Simulation summary

[PBEsol ΔSCF on r²SCAN+rVV10 geometries] pristine GaAs(110), C atom (in CH3; bonded to 3 H, and to Ga of the surface) of the adsorbed product of the step AlMe3 → AlMe2* + Me*, coverage 0.74 per nm² (remark: its lab check passed, but had no case like this; the product may have lower forms): C 1s binding energy (referenced to the vacuum level of the adsorbate-free surface, calibrated to one measured line) = 288.04 eV
[r²SCAN ΔSCF on r²SCAN+rVV10 geometries] OH-terminated α-cristobalite SiO2(101) bearing 4.9 single Si–OH groups per square nanometer, C atom (in C8H17N2Ni; bonded to H, N and 2 C; C-N 1.46 Å, C-C 1.52 to 1.53 Å) of the adsorbed product of the step O-H* + Ni(iPr-amd)2 → O-Ni(iPr-amd)* + HiPr-amd (iPr-amd = N,N'-diisopropylacetamidinato), coverage 0.61 per nm² (remark: its lab check passed, but had no case like this; the product may have lower forms): C 1s binding energy (referenced to the vacuum level of the adsorbate-free surface, calibrated to one measured line) = 291.82 eV
[r²SCAN ΔSCF on r²SCAN+rVV10 geometries] β-Si3N4(0001) with 6.0 NH2 and 6.0 NH per nm², C atom (in a molecule with no bond to the surface; bonded to 2 H, N and C; one of 4 alike) of intact adsorbed SiH2(NEt2)2, coverage 0.67 per nm² (remark: its lab check passed, but had no case like this): C 1s binding energy (referenced to the vacuum level of the adsorbate-free surface, calibrated to one measured line) = 290.04 eV
[PBEsol ΔSCF on r²SCAN+rVV10 geometries] hydroxylated (001) face of anatase-phase TiO2 bearing 4.7 terminal OH groups per square nanometer, C atom (in C8H20N2Ti; bonded to 2 H, N and C; one of 4 alike) of the adsorbed product of the step O-H* + O-Ti(NEt2)3* → (O)2Ti(NEt2)2* + HNEt2 (earlier: Ti(NEt2)4 binds at O-H and loses NEt2 as HNEt2), coverage 0.78 per nm² (remark: its lab check passed, but had no case like this; the real surface's full reconstruction is left out; the product may have lower forms): C 1s binding energy (referenced to the vacuum level of the adsorbate-free surface, calibrated to one measured line) = 291.01 eV